Compound & Functional & Remark & Result \\
\hline
SiO$_{2}$ (001) [I$\bar{4}$2d] with an YSb (100) [Fm$\bar{3}$m] overlayer & r2SCAN+rVV10 & - & shortest distance across 2.02 Å \\
PdSi/SiGe (110) interface & DFT (r2SCAN) & - & interface energy 1.00 J/m² \\
V5Si3 on InAlP2(110) & DFT (r2SCAN) & - & interface energy 1.37 J/m² \\
WSi$_{2}$/β-Ga$_{2}$O$_{3}$ (001) interface & r2SCAN with HSE06 band edges & this method failed its lab check & electron barrier 0.68 eV; hole barrier 3.51 eV \\
LaH$_{2}$ (110) [Fm$\bar{3}$m] with a La$_{2}$BiO$_{2}$ (103) [I4/mmm] overlayer & r2SCAN+rVV10 & - & work of separation 1.11 J/m²; shortest distance across 2.31 Å; contact potential 1.73 eV \\
MoRh3 on O-terminated diamond(111) & r2SCAN with HSE06 band edges & this method failed its lab check & electron barrier 3.70 eV; hole barrier 1.60 eV \\
Rh$_{2}$Si/Si (100) interface, with P segregated at the interface & DFT (r2SCAN) & - & interface energy 0.34 J/m² \\
crystalline HfAlN2 on amorphous Al2O3 with 4.5 O/nm² between them & DFT (r2SCAN) & a learned potential made the glass & work function of the parted electrode 4.983 eV \\